Simulation summary

Pd₉FeHf₂ (No. 164) by HISS (remark: not the ground state) → DOS within ~0.4 eV of E_F 0.152 states/eV per atom, spin polarization around the Fermi energy -5.70 %, maximum local spin moment 4.034 μ_B, E_mix (ref. FePd₃ and HfPd₃, both Pm3̄m) -26.37 meV/atom
GaTe (No. 166), [112̄0] axis strained uniaxially by +1.5% by DFT-LDA → lowest ω_opt(Γ) (< 0 if imaginary) 46.31 1/cm
ZnCuAgGeTe₄ (No. 82), under biaxial strain of +0.75% in the (001) plane by MACE-MPA-0 (machine-learned potential) → lowest ω_opt(Γ) (< 0 if imaginary) 39.37 1/cm
TaNb3Ni2 (Fmm2) by MACE-MPA-0 (machine-learned potential) → heat of formation -0.2 eV atom⁻¹